With r²SCAN+rVV10, we obtain for Ca$_{6}$N$_{2}$Te$_{3}$ in R$\bar{3}$c, #167 (temp. 600 K) a frequency below which heat is carried in 100 nm grains (50%) of 55 cm-1 and a frequency below which heat is carried in 100 nm grains (90%) of 202 cm-1.

Calculations on holes in Bi$_{3}$AsTe$_{3}$ in P2$_{1}$/m, #11 with r²SCAN+SOC (remark: The undoped crystal's own electrons and holes change the coefficient by 10 μV/K or more up to 10²⁰ per cm³ at 300 K, up to 10²¹ at 600 K and up to 10²¹ at 900 K, and the second set's often at heavier doping and lower temperature too. Those values, of which some even have their sign reversed, hang on the overlap, and on giving electrons and holes the same relaxation time. r2SCAN can close a real gap. HSE06 gives these bands no gap) yield a Seebeck coefficient at 300 K (doping 1e+18 per cm³) of -65 μV/K, a Seebeck coefficient at 300 K (doping 1e+19 per cm³) of -61 μV/K, a Seebeck coefficient at 300 K (doping 1e+20 per cm³) of -17 μV/K and a Seebeck coefficient at 300 K (doping 1e+21 per cm³) of 51 μV/K.

Calculations on Ba$_{3}$Sc$_{4}$O$_{9}$ in R$\bar{3}$m, #166 with r2SCAN yield a bulk modulus of 131 GPa.

With r2SCAN, we obtain for C49 hafnium disilicide in Cmcm, #63 (temp. 600 K) a cubic forces at classical thermal displacements percent of harmonic of 20, a four phonon percent of heat carrying phonons scattering of 8 and a tunnelling percent of conductivity of 1.

With r2SCAN, we obtain for Sr$_{2}$AgIn$_{3}$ in Cm, #8 a phonon-limited resistivity at 300 K of 44.0 μΩ cm.

Calculations on ordered Ba$_{0.5}$Sr$_{1.5}$Sn in Pmc2$_{1}$, #26 with r2SCAN yield an elastic constant (C11) of 49.6 GPa, an elastic constant (C12) of 21.6 GPa, an elastic constant (C13) of 16.2 GPa, an elastic constant (C22) of 48.4 GPa, an elastic constant (C23) of 15.6 GPa and an elastic constant (C33) of 37.4 GPa.

Calculations on Ti$_{3}$W in Fm$\bar{3}$m, #225 with r2SCAN yield a rms displacement along one axis at 0 K (Ti) of 0.051 Å and a rms displacement along one axis at 0 K (W) of 0.036 Å.

With r2SCAN, we obtain for Sc$_{3}$C$_{4}$ in P4/mnc, #128 a vibrational free energy (50 K) of 82 meV/atom, a vibrational free energy (100 K) of 82 meV/atom, a vibrational free energy (200 K) of 75 meV/atom, a vibrational free energy (298 K) of 62 meV/atom, a vibrational free energy (600 K) of -11 meV/atom and a vibrational free energy (1000 K) of -162 meV/atom.

With r²SCAN+SOC, we obtain for electrons in In$_{2}$Te$_{2}$Se in I4$_{1}$md, #109 a highest power factor over relaxation time (300 K) of 12 ×10¹⁰ W/(m K² s), a highest power factor over relaxation time (600 K) of 27 ×10¹⁰ W/(m K² s) and a highest power factor over relaxation time (900 K) of 36 ×10¹⁰ W/(m K² s).

With r²SCAN+rVV10, we obtain for BaMgTe$_{2}$ in Pnma, #62 a volume of 34.8 Å³ per atom.

Calculations on barium aluminum sulfide (BaAl$_{2}$S$_{4}$) in P4/nbm, #125 with r²SCAN+rVV10 yield an isochoric specific heat at 298 K of 0.472 J/(g K).

Calculations on Mg$_{17}$Al$_{12}$ in I$\bar{4}$3m, #217 with r2SCAN yield a phonon-limited resistivity at 300 K of 15.0 μΩ cm.